Simulation summary

- Zr3Ta2AlC2 in P3m1, (11-20) surface, 4.7 Å film: HISS calculated band gap 0.00 eV
- MgZrAg(100) surface in P4/nmm, 11.5 Å thick film: DFT-HSE06 calculated band gap 0.00 eV
- ordered LaPd3Sn0.5Ge0.5 in C2/m: DFT-r2SCAN longitudinal speed of sound in a polycrystal 3.861 km/s, transverse speed of sound in a polycrystal 1.830 km/s, elastic Debye temperature 222.4 K
- Ba2TaAs3 in Cmcm: HISS density of states within about 0.4 eV of the Fermi level 0.203 states/eV per atom
- Sr2LaAg6(10-10) surface in P6/mmm, 7.1 Å thick film: HISS work function 3.24 eV
- hexagonal lanthanum trichloride: DFT-PBEsol shear modulus (Hill average) 18.99 GPa, Young's modulus (Hill average) 48.52 GPa, elastic constant C11 50.52 GPa, elastic constant C12 20.32 GPa, elastic constant C13 30.90 GPa, elastic constant C33 73.92 GPa
- Sc4RuCo in I422, (100) surface, 15.6 Å film: MACE-MPA-0 (machine-learned potential) surface energy 1.13 J/m2
- CoPdP in P4/nmm, Co-site Rh, site fraction 1/8: DFT-r2SCAN substitution energy -0.17 eV